Compound & Space group & Method & Mixing enthalpy with respect to R3m Bi$_{2}$Se$_{2}$Te and R3m Bi$_{2}$S$_{2}$Te [meV atom⁻¹] \\
\hline
monoclinic Bi$_{6}$Se$_{2}$S$_{4}$Te$_{3}$ & Cm & HSE06+D3 & 3.998 \\